| Crystal | Symmetry | System | Functional | Remark | Result |
|---|---|---|---|---|---|
| MnCoGa | I4mm | (110) surface, 8.3 Å film | PBEsol+DMFT | - | calculated electronic band gap 0.00 eV |
| WTe₂ | - | Se_Te in a sheet, 4.17% Se-doped | HISS+SOC | - | ionization potential (IP) 4.81 eV |
| monoclinic BaScTe₃(001) slab | C2/m, no. 12 | film thickness 8.1 Å | hybrid DFT (HSE06) | - | calculated smallest valence-to-conduction band gap at the same k-point 1.083 eV |
| tetragonal Ba₂MgAl₇ | P-4m2, no. 115 | neutral V_Al (site 3 of 5), 30-atom cell, μi = μi(pure element) | r2SCAN+SOC | doubtful: it includes the strain energy of another functional's geometry | E_f 1.18 eV |